Computed values

Task: estimate the HSE06 (partly with r²SCAN force constants) + T-matrix and Boltzmann transport result for a vacancy on P's site in zinc-blende AlP (F-43m) (charge +3, no free-carrier scattering) (remark: the same calculation in r2SCAN missed its lab check on dopants that give free carriers; the defect's scattering is probably a little low; a lower structure may have been missed; this charge state may not be the stable one).
Answer: κ$_{ph}$ (T = 300 K, n$_{def}$ = 1 × 10¹⁷ cm⁻³) 105 W/(m K), k$_{L}$ (300 K, defect conc. 1e18 cm⁻³) 102 W/(m K), 300 K lattice thermal conductivity at a defect density of 1E19 cm-3 80.9 W/(m K), phonon thermal conductivity at 300 K and a defect density of 1 × 10²⁰ cm⁻³ 36.2 W/(m K) and κ$_{ph}$ (T = 300 K, n$_{def}$ = 1 × 10²¹ cm⁻³) 11.6 W/(m K)

Task: estimate the RPBE-D3(0) on r²SCAN+rVV10 geometries result for atomic neon (one atom) on free-standing pristine ML 1H-MoS$_{2}$ (remark: r2SCAN+rVV10 missed its lab check on the few such cases measured).
Answer: physisorption energy (negative if bound) -0.038 eV and adsorption energy in the well inside the pore (vs. free gas, negative if bound) 8.57 eV

Task: estimate the scalar-relativistic MP2 result for a pair of neutral P and Lu atoms in vacuum (most stable electronic state found, E = 0 for the dissociated atoms) (remark: not checked against measurements).
Answer: interaction energy at a separation of 1 Å 118.9 eV, interaction energy at a separation of 1.1 Å 75.02 eV, interaction energy at a separation of 1.2 Å 47.31 eV, interaction energy at a separation of 1.3 Å 30.04 eV, interaction energy at a separation of 1.5 Å 12.18 eV and interaction energy at a separation of 1.6 Å 7.155 eV

Task: estimate the ωB97M-V//ωB97X-D3(BJ) result for the gas-phase dissociation B(SiMe3)Cl2⁺ → B(SiMe3)Cl + Cl⁺ (remark: not checked against measurements).
Answer: ΔE of dissociation at 0 K 9.35 eV

Task: estimate the LC-ωPBE-D3(BJ)/SMD//B3LYP-D4 with no outer waters result for the aqueous conversion of [FeCl4]⁻ (tetrahedral, sextet) to [FeCl4(H2O)]⁻ (trigonal bipyramidal, sextet) (stoichiometry completed with H₂O(l)) (remark: not checked against measurements).
Answer: ΔG° at 25 °C 31.6 kJ/mol

Task: estimate the r²SCAN+rVV10 result for the reaction Ti(NMe2)4 → Ti(NMe2)3* + NMe2* (Ti(NMe2)4 = tetrakis(dimethylamido)titanium) at a full inhibitor layer of bis(dimethylamino)dimethylsilane (bound by SiMe2(NMe2)2 → SiC6H17N2* + ½ H2; 1.9 per nm²), less one molecule per cell, on bare Ru(0001) (1.57 nm² cell) (remark: not checked against measurements; the inhibitors move aside, over an unknown barrier).
Answer: ΔE, separated reactants → adsorbed products -1.72 eV

Q: What does PBE0-D3(BJ)/SMD//B3LYP-D4 give for the aqueous cleavage of the Si-N bond of Si(NH2)2(OH)-NHSiH3 (a cluster model of silicon nitride) by acetic acid (3 additional explicit water molecules, 1 M etchant, associative mechanism) (remark: this method missed its lab check; the change with temperature is unreliable; probably overstates the barrier, as another protonated group would leave first; ωB97M-V's Si-N barriers are far below those from measured etch rates)?
A: The log10 of the pseudo-first-order Eyring rate constant per bond in s⁻¹ at 80 °C and 1 mol/L etchant is 3.6.

Task: estimate the r²SCAN result for an O atom (bonded to 2 In and 1 Ga; 2.96 Å from the defect) at interstitial H (charge -1; as H on metal; nearest metals In at 1.8 Å, In at 2.1 Å, Zn at 2.2 Å, Zn at 2.8 Å and Ga at 3.0 Å) in amorphous mixed oxide of indium, gallium and zinc in the atomic proportions 4:1:1 (remark: such values missed their lab check; a learned potential made the glass; the structure isn't a minimum in HSE06; usually not the lowest form at this charge).
Answer: ¹⁷O quadrupolar coupling constant C_Q 5.08 MHz and EFG tensor asymmetry 0.36

Q: What does r²SCAN + Landauer transport give for Ru in the Σ = 5 (210) symmetric tilt boundary of fcc Rh, tilt axis [001] (replacing Rh, 3.1 solute atoms per nm²) (remark: this method missed its lab check on pure metals' clean boundaries; may not be converged)?
A: The excess specific resistance relative to the clean boundary is 0.068 fΩ m², the ASR (area-specific resistance) is 0.377 fΩ m², the average reflection probability R is 47.1 % and the areal Landauer conductance is 1.248 ×10¹⁵ S/m².

Q: What does B2GP-PLYP-D3(BJ)//ωB97X-D3(BJ) give for the gas-phase dissociative electron attachment e⁻ + WClBr2 → WBr2 + Cl⁻ (remark: not checked against measurements)?
A: The 0 K thermochemical limit for the reaction is 0.99 eV.

Q: What does DD-r²SCAN give for Si-site vanadium in beta-silicon nitride (ground-state structure at each charge state q) (remark: the supercell may bias an open shell's anisotropy; not checked against measurements)?
A: The biaxial strain coefficient of the formation energy, (001) plane, tensile strain positive, charge state q = 0 is -113 meV/%, the lowest slope of formation energy vs. tensile strain among defect orientations, uniaxial stress along [100], charge 0 is -47 meV/% and the strain derivative of the defect formation energy for uniaxial stress along [100] (tensile strain positive), charge state 0, maximum over defect orientations is -18 meV/%.

Task: estimate the PBE0-D3(BJ)/SMD//B3LYP-D4 with 12 explicit outer waters result for the aqueous-phase ligand exchange [Zn(H$_{2}$O)$_{6}$]²⁺ + C$_{4}$H$_{2}$O$_{4}$²⁻ → [Zn(C$_{4}$H$_{2}$O$_{4}$)(H$_{2}$O)$_{5}$] + H$_{2}$O (ligand, in any protonation state: maleate) (remark: the same calculation in ωB97M-V/SMD missed its lab check; the method's mean absolute error on like measurements is 2.2 log units).
Answer: log10 of the complex formation constant at 25 °C 7.0